Simulation summary

| compound | space group | system | experiment | method | remark | result |
|---|---|---|---|---|---|---|
| NbMo2 | I4/mmm | (001) surface, 4.8 Å film | - | hybrid DFT (HSE06) | - | mean density of states in a window of roughly ±0.2 eV centred on EF 1.416 states/eV per atom |
| ScNi8P2 | C2/m | (001) surface, 20.2 Å film | - | DFT (r2SCAN) | - | ⟨dNN⟩ 2.207 Å; separation of the film's two opposite outermost atomic planes 18.42 Å; minimum distance between any two atoms 2.118 Å |
| Hf2Ga2Al | P4/mbm | Ti substituting for Hf, 1 in 16 | - | DFT (r2SCAN) | - | unit-cell edge length a 6.635 Å; length of lattice vector c 3.998 Å; average of the 15 shortest interatomic distances from the doping site 3.089 Å; volume change per atom -0.517 % |
| TaNb2MoS8 | Pmm2 | neutral Nb vacancy (site 1 of 2), 24-atom cell, from the pure elements | - | PET-MAD-S 1.6 (machine-learned potential) | doubtful: it includes the strain energy of another functional's geometry | defect formation energy 5.98 eV |
| half-Heusler TiNiGe | F-43m, #216 | - | TiNiGe (NiTiSi type, Pnma): density = 7.11 g/cm³ (293 K, X-ray density, X-ray diffraction) | DFT (r2SCAN) | - | unit-cell edge length a 5.619 Å; crystal density 6.710 g/cm3; ⟨dNN⟩ 2.433 Å; minimum distance between any two atoms 2.433 Å |
| Sr2OI2 | Ibam | S substituting for I, 1 in 12 | - | DFT (r2SCAN) | - | M_tot per cell 1 μB; maximum atom-resolved spin moment 0.663 μB |
| TiCoAl2 | - | (11-20)-oriented film, thickness ≈ 8 Å, indices referred to the ordered cell, Cu substituted for the outermost Al | - | DFT-PBEsol | - | electron work function 3.88 eV |
| HfTiInAl | P4mm, #99 | neutral indium monovacancy (V_In), periodic cell with 32 atoms | - | DFT (r2SCAN) | - | mean density of states in a window of roughly ±0.4 eV centred on EF 0.744 states/eV per atom |
| NbW | P4/nmm, #129 | (1 1 0) surface plane, 11.2 Å thin film | - | r2SCAN+SOC | - | mean density of states in a window of roughly ±0.2 eV centred on EF 1.117 states/eV per atom |
| Si5C3 | I-42m, #121 | neutral interstitial silicon (Si_i), 32-atom supercell, C-rich conditions | - | hybrid DFT (HSE06) | doubtful: it includes the strain energy of another functional's geometry | defect formation energy 5.48 eV |
| TiNbSn4 | I4/mcm, #140 | neutral antisite niobium on the tin sublattice (Nb_Sn), 24 atoms per supercell, pure elements as reference | - | r2SCAN+rVV10 | doubtful: it includes the strain energy of another functional's geometry | defect formation energy 1.21 eV |
| NaLiNb2Se4 | P-3m1 | - | - | PET-MAD-S 1.6 (machine-learned potential) | - | softest optical mode frequency at q = 0 (negative if unstable) 45.16 cm^-1 |